DFT results

rubidium tin trichloride (RbSnCl₃) (P2₁/m), (100) surface plane, t_film = 10.9 Å | rSCAN | EA: 2.5 eV
CoTeMoO₆ (P2₁2₁2), 2D sheet, number of layers: 2 | rVV10 (remark: not the ground state) | EA: 5.7 eV
barium titanate (BaTiO₃) (C2/c), (001) surface plane, t_film = 8.9 Å | GGA-PBEsol | EA: 1.8 eV; vs experiment: BaTiO3 (phase not stated): electron affinity = 3.82 eV (conduction band minimum relative to vacuum)
Cu2SiSeTe2 (Cmc21), (110) surface, 12.1 Å film | WC | EA: 4.5 eV
(010) AlScY₂O₆ surface (P2₁/c), t_film = 11.1 Å | r²SCAN | EA: 2.2 eV
(110) ZnLiKTe₂ surface (C2/m), t_film = 8.3 Å | DFT-LDA | EA: 2.5 eV
(010) Zn₂CdSe₃ surface (Cc), t_film = 6.1 Å | DFT-LDA | EA: 4.3 eV
Sc4CSn2 (I4/mmm), (001) surface, 7.4 Å film | GGA-PBEsol | EA: 3.6 eV
(100) Zn₃Cd₃S₄Se₂ surface (C2), t_film = 18.1 Å | HSE12 | EA: 3.8 eV
(112̄0) PbLaSbO₆ surface (P312), t_film = 5.5 Å | GGA-PBEsol | EA: 5.3 eV
(001) HgRbBr₃ surface (C2/m), t_film = 10.2 Å | WC | EA: 3.8 eV
ZnSn₂O₃ (Pmn2₁), 2D sheet, number of layers: 2 | HSE06+D3(BJ) | EA: 2.9 eV
BiScSb₂Se₆ (Cm), 2D sheet, number of layers: 2 | HSE06+D3 (remark: doubtful) | EA: 4.3 eV
(100) ordered Hg₀.₇₅Zn₀.₂₅Se surface (I4̄2m), t_film = 15.0 Å | HSE | EA: 5.5 eV
HfSSe (P2₁/m), 2D sheet, number of layers: 1 | rev-vdW-DF2 | EA: 5.2 eV
(010) VAgK₂S₄ surface (Fddd), t_film = 6.4 Å | HISS | EA: 2.9 eV
Al2GeS (I-42d), (110) surface, 9.9 Å film | WC | EA: 4.5 eV
ReSTe (P1̄), 2D sheet, number of layers: 2 | r2SCAN+D3(BJ) | EA: 4.1 eV
ULi₂Br₆ (P3̄1c), 2D sheet, number of layers: 2 | rVV10+SOC (remark: not the ground state) | EA: 5.4 eV
(100) ordered In₀.₆Al₀.₄P₀.₈As₀.₂ surface (C2), t_film = 13.6 Å | HSE | EA: 3.8 eV
(100) AlZn₂AgSe₄ surface (I4̄2m), t_film = 11.5 Å | r²SCAN | EA: 4.5 eV
(010) SnAu₂SrSe₄ surface (I222), t_film = 11.8 Å | HSE | EA: 3.9 eV
mercury selenide (HgSe) (Pmn2₁), (110) surface plane, t_film = 7.8 Å | sX-LDA | EA: 4.7 eV
(001) ordered Mg₀.₅Zn₀.₅SiO₃ surface (C2/c), t_film = 7.4 Å | r²SCAN | EA: 3.3 eV